Mg₂IrP (space group Amm2, orthorhombic) by DFT-r2SCAN → elastic constant C11 100 GPa, elastic constant C12 67.5 GPa, elastic constant C13 93.1 GPa, elastic constant C22 128 GPa, elastic constant C23 55.8 GPa, elastic constant C33 167 GPa
Tl3Cr2SbSe6 (space group C2/m) by r2SCAN+rVV10 → Drude plasma energy ħΩ_p 0.73 eV, square root of the mean-square Fermi velocity 2.52 ×10⁵ m/s, ρλ 261 ×10⁻¹⁶ Ω m², minimum plasma energy ħω_p 0.51 eV, ω_p,max 0.94 eV, figure of merit ρλ along the optimal transport axis 168 ×10⁻¹⁶ Ω m²